Computed values

Crystal; Symmetry; Method; Volume [Å³/atom]
CrV3(PO4)6; R3, no. 146; r²SCAN+U; 12.6
CrMoO4; I41md, no. 109; r²SCAN+U; 10.6
NiPdAgIn; F-43m, no. 216; r2SCAN meta-GGA; 15.6
Nb3Co5; Cmmm, no. 65; r2SCAN meta-GGA; 13.5
Zr4IrSi; P4/mcc, no. 124; r2SCAN meta-GGA; 19.9
Zn2InGaCl6; C2/c; r²SCAN+rVV10; 24.8
Y2PtSn2; C2/m, no. 12; r2SCAN meta-GGA; 24.3
MnGeTe3; R-3, no. 148; r²SCAN+rVV10; 28.4
Zr3Rh2PtZn3; P-62m, no. 189; r2SCAN meta-GGA; 17.0
Ba5As2O2; Fmmm, no. 69; r²SCAN+rVV10; 31.9
Zr4PdPt; Cmmm; r2SCAN meta-GGA; 20.0
BaSmCuTeSe2; Cmcm, no. 63; r²SCAN+rVV10; 28.8